Relaxed structures from a DFT study of interstitial Cu at the P core of the perfect 60° dislocation in InP (F-43m)

They can include metastable forms and reference structures, such as a clean host or a free molecule. Learned potentials proposed many of the starting structures, and made any amorphous part.

The host after the guest has left (288 In and 288 P atoms), relaxed in r2SCAN:
576
Lattice="19.6787 -20.5315 -0.9592 23.5939 20.5315 0.4259 0 0 16.707" pbc="T T T"
P 25.769 -0.486 -0.328
P 23.939 -3.867 -0.035
In 19.059 -2.99 -0.025
In 26.347 -3.005 -0.039
In 24.032 -16.714 0.127
P 21.715 -7.274 0.144
In 24.122 -6.429 0.112
P 16.713 -3.887 0.091
P 31.572 -3.577 0.095
P 21.561 -17.56 0.153
In 16.815 -16.677 0.245
P 24.165 -14.137 0.193
In 26.608 -13.291 0.23
In 19.352 -13.248 0.25
P 26.654 -10.7 0.202
In 21.785 -9.835 0.205
In 29.081 -9.811 0.236
P 29.09 -7.199 0.153
In 16.906 -6.426 0.233
In 31.516 -6.233 0.199
P 16.954 -14.125 0.327
P 19.381 -10.692 0.266
In 14.623 -9.839 0.402
P 14.541 -7.309 0.426
In 34.194 -2.897 0.399
P 11.53 -0.681 0.429
P 12.241 -10.698 0.535
In 12.096 -3.143 0.533
P 42.202 -0.479 0.52
In 37.462 0.443 0.593
P 7.406 -7.326 0.74
In 9.818 -6.594 0.654
P 34.996 -0.42 0.68
P 9.788 -4.102 0.825
P 38.008 2.962 0.752
In 5.368 -2.961 0.878
In 33.46 4.06 0.927
In 35.862 7.316 0.88
P 6.119 -0.48 1.033
In 1.42 0.43 0.987
P 33.451 6.566 0.988
P 31.103 3.175 1.055
In 31.02 10.688 1.087
In 8.638 0.414 1.202
P 9.264 2.915 1.23
In 28.67 7.345 1.161
P 28.626 9.869 1.189
In 11.843 3.615 1.325
P 11.796 6.258 1.282
P 26.323 6.412 1.295
In 14.209 7.208 1.337
P 14.217 9.823 1.267
P 21.494 9.804 1.334
In 16.653 10.667 1.325
In 23.891 10.68 1.291
P 23.952 13.237 1.322
P 16.726 13.252 1.321
In 26.346 14.136 1.266
In 26.459 3.867 1.353
P 19.133 6.381 1.392
In 21.534 7.242 1.368
In 19.172 14.088 1.352
P 19.401 16.652 1.411
P 26.548 16.686 1.352
In 21.862 17.542 1.401
P 16.884 2.948 1.482
P 24.121 2.946 1.474
In 19.287 3.816 1.491
P 14.963 -0.555 1.599
P 29.327 -0.431 1.717
In 17.302 0.401 1.703
In 24.54 0.414 1.729
P 22.18 -0.479 1.76
In 22.67 -3.008 2.031
In 31.426 0.852 2.018
P 20.286 -3.865 2.083
P 27.682 -3.819 2.084
In 30.12 -2.907 2.124
In 20.385 -16.682 2.249
P 25.379 -7.272 2.21
In 20.49 -6.417 2.229
In 27.797 -6.398 2.225
In 15.511 -3.021 2.174
P 17.957 -17.58 2.31
P 20.539 -14.122 2.321
In 22.961 -13.266 2.284
P 23.001 -10.697 2.288
P 30.282 -10.736 2.334
In 25.424 -9.85 2.286
P 18.106 -7.282 2.323
P 32.728 -7.173 2.308
In 15.81 -13.229 2.428
In 18.191 -9.829 2.361
In 35.198 -6.397 2.446
P 15.804 -10.691 2.481
P 35.385 -3.817 2.489
In 37.899 -2.995 2.536
In 11.048 -9.892 2.643
In 13.366 -6.496 2.55
P 13.233 -3.979 2.612
In 41.036 0.423 2.6
P 11.003 -7.382 2.731
P 38.576 -0.49 2.655
In 34.051 0.678 2.811
In 6.285 -6.446 2.851
In 36.958 3.932 2.854
P 6.371 -3.911 2.967
In 8.774 -3.164 2.959
P 34.57 3.157 2.991
P 37.015 6.46 2.956
P 2.468 -0.449 3.115
In 4.946 0.44 3.109
In 32.268 7.374 3.089
P 5.505 2.969 3.203
In 29.928 4.04 3.157
P 29.879 6.548 3.235
P 32.222 9.886 3.159
In 8.013 3.781 3.308
P 8.12 6.365 3.298
In 13.008 10.733 3.34
In 27.45 10.716 3.29
P 27.48 13.254 3.346
P 9.508 -0.722 3.355
P 13.154 2.831 3.444
P 27.66 2.998 3.446
P 15.463 6.358 3.443
In 10.582 7.174 3.357
In 25.124 7.269 3.387
P 17.865 9.8 3.419
P 25.073 9.818 3.374
In 20.285 10.655 3.422
P 20.36 13.222 3.436
In 22.776 14.101 3.417
In 25.428 17.571 3.449
In 13.553 0.244 3.544
In 15.569 3.769 3.535
P 22.746 6.383 3.46
In 17.884 7.222 3.469
P 23.003 16.658 3.482
P 20.531 2.952 3.599
In 22.909 3.828 3.55
P 18.561 -0.47 3.829
P 25.773 -0.486 3.85
In 20.932 0.41 3.814
In 28.087 0.487 3.769
P 23.941 -3.869 4.141
In 26.349 -3.005 4.138
In 19.056 -2.991 4.156
P 21.527 -17.554 4.342
In 23.988 -16.673 4.33
P 21.717 -7.28 4.319
P 29.091 -7.21 4.329
In 24.123 -6.432 4.287
P 16.71 -3.887 4.284
P 31.573 -3.583 4.27
In 16.826 -16.688 4.411
P 24.149 -14.109 4.383
In 19.359 -13.258 4.419
In 26.601 -13.293 4.429
P 19.385 -10.701 4.44
P 26.651 -10.702 4.387
In 21.787 -9.842 4.378
In 29.083 -9.826 4.413
In 16.905 -6.426 4.417
In 31.515 -6.241 4.374
P 16.96 -14.134 4.497
P 11.391 -0.626 4.514
In 14.624 -9.846 4.591
P 14.545 -7.318 4.632
In 34.196 -2.901 4.57
P 12.237 -10.691 4.723
In 12.046 -3.081 4.709
P 42.105 -0.479 4.699
In 37.478 0.436 4.75
In 9.819 -6.596 4.848
P 35.009 -0.426 4.849
P 7.409 -7.339 4.92
P 38.016 2.956 4.921
P 9.774 -4.107 5.041
In 5.335 -2.954 5.074
In 33.461 4.06 5.101
In 35.861 7.322 5.062
P 6.019 -0.47 5.223
In 1.274 0.455 5.176
P 31.105 3.172 5.23
P 33.451 6.565 5.159
In 28.67 7.341 5.337
In 31.02 10.678 5.264
P 9.223 2.869 5.405
P 14.208 9.81 5.442
P 28.624 9.864 5.364
In 26.335 14.13 5.447
In 8.562 0.354 5.455
In 11.8 3.591 5.505
In 26.46 3.865 5.528
P 11.781 6.238 5.459
P 26.323 6.409 5.47
In 14.194 7.193 5.514
In 21.525 7.235 5.544
P 21.486 9.797 5.51
In 16.643 10.658 5.5
In 23.883 10.675 5.468
P 16.716 13.243 5.496
P 23.941 13.232 5.499
In 19.16 14.081 5.524
P 26.524 16.678 5.532
P 24.122 2.944 5.648
P 19.122 6.374 5.566
P 19.378 16.645 5.581
In 21.832 17.532 5.567
P 16.865 2.941 5.655
In 19.272 3.808 5.666
P 14.909 -0.556 5.753
P 22.18 -0.482 5.931
P 29.332 -0.432 5.893
In 17.259 0.389 5.865
In 24.539 0.412 5.903
In 22.672 -3.009 6.206
In 31.436 0.847 6.183
P 20.291 -3.869 6.257
P 27.684 -3.82 6.26
In 30.122 -2.908 6.299
In 20.37 -16.675 6.44
P 25.379 -7.269 6.387
In 20.493 -6.421 6.404
In 27.798 -6.399 6.399
In 15.476 -3.011 6.351
P 17.945 -17.582 6.495
P 20.532 -14.117 6.506
In 22.952 -13.256 6.477
P 30.278 -10.755 6.513
P 22.998 -10.689 6.471
In 18.196 -9.835 6.536
In 25.421 -9.846 6.466
P 18.112 -7.287 6.5
P 32.723 -7.182 6.485
In 15.817 -13.244 6.602
In 35.192 -6.404 6.622
P 15.813 -10.706 6.658
In 13.344 -6.455 6.729
P 35.374 -3.823 6.667
In 37.886 -3.001 6.714
In 11.044 -9.872 6.832
P 13.183 -3.935 6.796
P 38.541 -0.493 6.84
In 40.985 0.428 6.795
P 10.989 -7.358 6.94
In 6.273 -6.46 7.022
In 34.063 0.674 6.98
In 36.963 3.921 7.025
P 6.349 -3.931 7.143
P 37.02 6.448 7.127
In 8.742 -3.149 7.168
In 4.778 0.463 7.215
P 34.571 3.156 7.166
P 2.338 -0.447 7.274
In 29.928 4.034 7.332
In 32.272 7.363 7.264
P 32.228 9.873 7.33
P 5.469 2.961 7.381
P 29.881 6.542 7.409
In 8.001 3.725 7.503
P 8.114 6.324 7.486
In 10.573 7.149 7.54
P 25.069 9.812 7.549
In 13.001 10.722 7.517
In 27.446 10.705 7.465
P 27.47 13.241 7.522
P 13.14 2.823 7.618
P 27.659 2.996 7.621
P 15.455 6.352 7.62
P 22.744 6.379 7.633
In 17.877 7.216 7.645
In 25.122 7.263 7.561
P 17.857 9.793 7.594
In 20.275 10.649 7.597
P 20.343 13.215 7.61
In 22.757 14.091 7.59
In 25.373 17.565 7.61
P 9.393 -0.699 7.684
In 13.518 0.235 7.726
In 15.557 3.765 7.712
In 22.908 3.824 7.723
P 22.961 16.648 7.653
P 20.532 2.95 7.768
In 28.089 0.486 7.943
P 18.556 -0.472 7.984
P 25.773 -0.487 8.024
In 20.927 0.407 7.98
P 23.942 -3.867 8.318
In 19.052 -2.99 8.323
In 26.35 -3.006 8.314
P 16.707 -3.883 8.444
P 31.573 -3.582 8.448
P 21.521 -17.556 8.528
In 23.99 -16.683 8.522
P 21.717 -7.276 8.498
P 29.09 -7.207 8.503
In 24.123 -6.429 8.464
In 31.515 -6.239 8.549
In 16.82 -16.692 8.597
P 24.147 -14.116 8.568
In 19.355 -13.257 8.604
In 26.599 -13.297 8.603
P 19.384 -10.7 8.62
P 26.651 -10.705 8.562
In 21.785 -9.837 8.56
In 29.08 -9.821 8.582
In 16.904 -6.422 8.587
P 16.958 -14.138 8.68
P 11.335 -0.58 8.714
In 14.626 -9.847 8.757
P 14.547 -7.319 8.786
In 34.196 -2.9 8.751
P 12.244 -10.706 8.889
In 12.001 -3.033 8.917
P 42.07 -0.482 8.885
In 37.472 0.434 8.946
P 35.001 -0.424 9.032
P 7.414 -7.363 9.079
In 9.797 -6.532 9.053
P 38.011 2.953 9.103
In 5.257 -3.006 9.228
In 35.864 7.309 9.231
P 9.717 -4.032 9.292
P 5.76 -0.496 9.305
In 33.462 4.057 9.278
P 33.451 6.563 9.34
In 1.224 0.462 9.363
P 31.104 3.171 9.408
In 31.029 10.658 9.432
In 28.67 7.333 9.51
P 28.627 9.855 9.537
P 9.2 2.753 9.599
P 11.775 6.203 9.641
P 26.321 6.404 9.645
P 14.204 9.802 9.62
In 23.876 10.665 9.642
In 26.311 14.107 9.617
In 11.794 3.532 9.699
In 26.458 3.86 9.703
P 19.127 6.375 9.738
In 14.187 7.181 9.694
In 21.528 7.233 9.718
P 21.48 9.793 9.683
In 16.639 10.653 9.677
P 16.71 13.239 9.673
P 23.919 13.219 9.672
In 19.153 14.077 9.702
P 26.457 16.652 9.692
In 21.813 17.528 9.748
In 8.2 0.294 9.765
P 16.882 2.944 9.818
P 24.119 2.942 9.824
In 19.283 3.81 9.836
P 19.363 16.641 9.761
P 14.921 -0.527 9.945
In 17.273 0.388 10.027
P 22.175 -0.481 10.101
P 29.329 -0.432 10.071
In 24.536 0.41 10.076
P 20.285 -3.864 10.43
P 27.683 -3.819 10.437
In 22.668 -3.008 10.381
In 31.429 0.85 10.373
In 15.485 -2.992 10.507
In 30.122 -2.907 10.477
In 20.366 -16.68 10.627
P 22.998 -10.689 10.65
In 25.421 -9.843 10.639
P 25.379 -7.267 10.564
In 20.491 -6.416 10.58
In 27.798 -6.398 10.575
P 17.943 -17.582 10.681
P 20.531 -14.12 10.687
In 22.95 -13.256 10.658
P 30.28 -10.735 10.684
In 18.194 -9.831 10.712
P 18.111 -7.284 10.672
P 32.726 -7.172 10.662
In 15.812 -13.239 10.778
P 15.81 -10.701 10.832
In 35.197 -6.397 10.8
P 35.38 -3.817 10.848
In 13.36 -6.466 10.887
P 13.213 -3.952 10.935
In 37.894 -2.998 10.903
In 11.047 -9.893 10.99
P 38.556 -0.492 11.031
In 41.008 0.424 11.007
P 11.009 -7.385 11.082
In 34.056 0.676 11.165
In 36.96 3.922 11.206
P 6.279 -4.045 11.265
P 34.569 3.157 11.346
P 37.017 6.45 11.305
In 8.597 -3.083 11.419
In 4.676 0.454 11.366
In 32.268 7.368 11.445
P 2.274 -0.453 11.466
In 29.927 4.038 11.509
P 32.223 9.88 11.517
P 5.492 2.928 11.561
P 29.878 6.545 11.588
In 27.434 10.675 11.637
In 29.848 13.98 11.605
In 8.044 3.731 11.653
P 8.121 6.331 11.659
In 10.579 7.176 11.698
In 25.117 7.251 11.738
P 25.056 9.796 11.724
In 13.007 10.736 11.69
P 27.442 13.203 11.689
P 13.199 2.861 11.818
P 27.658 2.997 11.799
P 15.478 6.375 11.794
P 22.74 6.374 11.81
In 17.897 7.231 11.817
P 17.865 9.805 11.771
In 20.283 10.653 11.773
P 20.343 13.218 11.789
In 22.756 14.089 11.768
P 22.945 16.646 11.834
In 25.355 17.55 11.786
P 20.531 2.95 11.946
In 15.606 3.79 11.878
In 22.907 3.821 11.901
In 13.664 0.295 12.011
P 11.41 -0.753 12.103
In 28.083 0.486 12.12
P 18.561 -0.468 12.161
P 25.769 -0.486 12.2
In 20.932 0.408 12.156
P 8.004 -0.637 12.28
P 23.938 -3.866 12.494
In 19.055 -2.987 12.501
In 26.347 -3.005 12.49
In 24.121 -6.428 12.64
P 16.709 -3.882 12.607
P 31.574 -3.579 12.626
P 21.529 -17.553 12.712
In 23.997 -16.691 12.679
P 24.153 -14.122 12.741
P 26.651 -10.697 12.735
In 21.784 -9.835 12.737
P 21.716 -7.274 12.674
P 29.091 -7.203 12.681
In 31.516 -6.235 12.728
In 16.817 -16.685 12.779
In 19.352 -13.252 12.78
In 26.601 -13.286 12.77
P 19.383 -10.696 12.796
In 29.082 -9.817 12.76
In 16.907 -6.42 12.76
P 16.955 -14.131 12.857
In 14.624 -9.846 12.932
In 34.198 -2.899 12.931
P 14.549 -7.318 12.958
In 12.043 -2.999 13.032
P 12.242 -10.703 13.062
P 42.123 -0.476 13.095
In 37.472 0.437 13.128
In 9.812 -6.582 13.177
P 5.981 -0.648 13.237
P 35.003 -0.423 13.212
P 7.407 -7.34 13.274
In 5.234 -3.107 13.341
P 38.009 2.957 13.283
P 9.794 -4.087 13.354
In 35.862 7.312 13.409
In 33.459 4.06 13.456
P 33.449 6.565 13.518
In 1.298 0.453 13.617
P 31.101 3.175 13.586
In 31.023 10.676 13.625
In 9.894 0.462 13.664
P 9.438 2.979 13.735
In 28.67 7.34 13.692
P 28.625 9.863 13.718
P 11.839 6.36 13.814
P 26.322 6.408 13.824
P 14.232 9.857 13.797
In 23.878 10.66 13.821
P 23.918 13.212 13.849
In 26.311 14.08 13.792
In 11.932 3.771 13.861
In 26.459 3.864 13.882
P 19.129 6.381 13.919
In 21.531 7.235 13.897
In 14.254 7.257 13.869
P 21.481 9.794 13.863
In 16.666 10.684 13.856
P 16.727 13.264 13.853
In 19.171 14.092 13.885
P 26.437 16.623 13.865
P 19.386 16.654 13.948
In 21.841 17.537 13.947
P 24.12 2.944 14.003
P 16.89 2.951 14.006
In 19.291 3.818 14.019
P 14.992 -0.539 14.147
P 29.325 -0.431 14.247
In 17.331 0.406 14.23
P 22.175 -0.479 14.282
In 24.536 0.412 14.255
In 31.426 0.851 14.542
P 20.286 -3.863 14.608
P 27.681 -3.818 14.614
In 22.669 -3.006 14.559
P 25.378 -7.266 14.74
In 15.508 -3.021 14.688
In 30.12 -2.906 14.653
In 20.368 -16.669 14.803
In 22.954 -13.258 14.829
P 22.999 -10.69 14.824
In 25.421 -9.842 14.816
P 18.109 -7.281 14.848
P 32.731 -7.162 14.841
In 20.491 -6.415 14.758
In 27.798 -6.396 14.753
P 17.945 -17.575 14.857
P 20.531 -14.112 14.863
P 30.286 -10.715 14.868
In 18.192 -9.828 14.889
In 15.81 -13.233 14.956
P 15.808 -10.696 15.009
In 35.202 -6.391 14.981
P 35.385 -3.812 15.027
In 13.352 -6.466 15.052
P 13.208 -3.942 15.08
In 37.9 -2.993 15.082
In 11.049 -9.891 15.166
P 11.001 -7.38 15.248
P 38.559 -0.486 15.211
In 41.011 0.428 15.187
In 34.051 0.678 15.339
In 6.295 -6.415 15.374
In 36.957 3.927 15.384
P 6.383 -3.868 15.451
In 8.8 -3.11 15.461
P 34.567 3.158 15.523
P 37.016 6.454 15.483
P 2.602 -0.466 15.594
In 5.16 0.408 15.556
In 32.269 7.369 15.623
P 5.58 2.954 15.688
In 29.926 4.039 15.688
P 32.225 9.881 15.696
In 8.099 3.76 15.798
P 8.142 6.355 15.814
P 29.879 6.546 15.767
In 27.457 10.721 15.819
P 9.702 -0.699 15.906
In 10.592 7.204 15.894
In 25.127 7.271 15.917
P 17.871 9.807 15.95
P 25.079 9.821 15.903
In 13.014 10.747 15.874
P 27.492 13.262 15.872
P 13.182 2.845 15.971
P 27.657 2.998 15.977
P 15.478 6.369 15.975
P 22.75 6.386 15.989
In 17.897 7.23 16.001
In 20.289 10.659 15.954
P 20.361 13.226 15.968
In 22.778 14.101 15.951
P 23.008 16.659 16.017
In 25.434 17.575 15.983
In 13.63 0.254 16.12
P 20.537 2.955 16.127
In 15.595 3.777 16.067
In 22.913 3.831 16.08
In 20.945 0.413 16.344
In 28.084 0.487 16.298
P 18.577 -0.466 16.362
